crystal & system & functional & remark & result \\
\hline
amorphous Al₂O₃ with 7.2 OH/nm² & reaction O-H* + MoO2Br2 → O-MoO2Br* + HBr, in-plane cell area 1.11 nm² & r²SCAN+rVV10 & one patch of a glass that a learned potential made; other bonds change too; the slab has a lower form & QTAIM charge of the reacting O atom at the transition state -1.27 e; QTAIM charge of the reacting H atom at the transition state 0.49 e; QTAIM charge of the reacting Mo atom at the transition state 2.52 e; QTAIM charge of the reacting Br atom at the transition state -0.59 e \\
a-SiO₂ in the dried state (surface concentration of free OH: 1.4/nm²) with Si sites that are strained and exposed & reaction SiHCl3 → SiHCl2* + Cl* (opening one of the surface's Si-O bonds), in-plane cell area 1.45 nm² & r²SCAN+rVV10 & one patch of a glass that a learned potential made; the slab has a lower form & QTAIM charge of the reacting O atom at the transition state -1.66 e; QTAIM charge of the reacting Cl atom at the transition state -0.76 e \\
hydroxylated monoclinic HfO2(-111), with 2.3 terminal OH and 2.3 bridging OH per nm² & reaction O-H* + SiMe3(NMe2) → O-SiMe3* + HNMe2 (first ligand exchange), 1.31 nm² cell & r²SCAN+rVV10 & other bonds change too & qB(reacting O, TS) -1.35 e; qB(reacting H, TS) 0.48 e; qB(reacting Si, TS) 2.98 e; qB(reacting N, TS) -1.32 e \\